DFT results

When a Zn atom (bonded to 5 O; 3.94 Å from the defect) at an O vacancy holding two H (charge +2; as one H on metal and a hydroxyl; the missing O was bonded to 2 Ga and 1 Zn; nearest metals Ga at 1.8 Å, Zn at 1.9 Å, Ga at 2.4 Å, In at 2.8 Å and Zn at 3.6 Å) in amorphous InGaZnO4 (cooled at 270 K/ps) is calculated with r2SCAN meta-GGA (remark: not checked against measurements; a learned potential made the glass; includes a lasting rearrangement of the glass; without the cell's charged background, about 0.2 eV higher per unit of positive charge; with the core hole its sign may differ), the initial-state Zn 1s binding-energy shift (relative to its element's mean in the defect-free film) is -0.24 eV and the initial-state Zn 1s binding-energy shift (relative to the same atom without the defect) is 0.07 eV.